Simulation summary

Task: estimate the HSE06 hybrid DFT result for As₃SbSr₈ (space group Amm2) (remark: doubtful: it includes the strain energy of another functional's geometry).
Answer: mixing energy relative to Sr₂Sb and Sr₂As in the I4/mmm structure 8.710 meV per atom

Q: What does r2SCAN meta-GGA give for Co₆Sn₃TiV₂ (space group Immm)?
A: The lowest zone-centre optic mode frequency (negative when imaginary) is 56.91 cm-1.

Task: estimate the SG4 result for LiSrP (space group P-6m2) (+2.4% biaxial strain in the (11-20) plane, other dimensions held) (remark: without LO-TO splitting).
Answer: top zone-centre optical mode 423 cm-1

Q: What does PET-OMAD-S (machine-learned potential) give for AlAs₃In₄N₂ (space group R3m)?
A: The elastic modulus C11 is 39.74 GPa, the elastic modulus C12 is 107.4 GPa, the elastic modulus C13 is 52.31 GPa, the elastic modulus C33 is 155.1 GPa and the elastic modulus C44 is 21.30 GPa.

Q: What does DFT (PBEsol) give for Ba₂I₂MgSe₂ (space group I4/mmm)?
A: The lowest zone-centre optic mode frequency (negative when imaginary) is 38.90 cm-1, the average high-frequency dielectric constant is 5.213, the long-wavelength index of refraction (isotropic average) is 2.283 and the birefringence (ne − no) is -0.016.

Task: estimate the PET-OMat-S (machine-learned potential) result for Si₄VW₃ (space group Pmmm).
Answer: average volume per atom 14.2 A^3/atom

Q: What does DFT (PBEsol) give for Mn6Se4TeS (space group Cm)?
A: The magnetic moment is 2.41 μB/atom.

Q: What does r2SCAN meta-GGA give for AlGa₂La₃Mg₃Si₃ (space group C2)?
A: The avg. NN distance at the Mg site (7 neighbors) is 3.051 Å.